tetragonal Pd4Ni4Pt [#139] by r2SCAN => electronic DOS in a window of about ±0.2 eV centered on the Fermi energy 1.136 states/eV per atom, spin polarization ratio near the Fermi energy -76.69 %, highest spin moment of any atom 0.989 Bohr magnetons
rhombohedral PtMo2Te3Se3 [#146] by rev-vdW-DF2 => electronic DOS in a window of about ±0.2 eV centered on the Fermi energy 0.746 states/eV per atom
tetragonal Sc2FeAlC [#123], at 3 GPa by r2SCAN => electronic DOS in a window of about ±0.2 eV centered on the Fermi energy 0.485 states/eV per atom
orthorhombic HgSnSeTe [#38], on the lattice of PbSnSeTe by HSE06 => electronic DOS in a window of about ±0.2 eV centered on the Fermi energy 0.375 states/eV per atom, Fermi-surface average of v_F 6.064 10⁵ m/s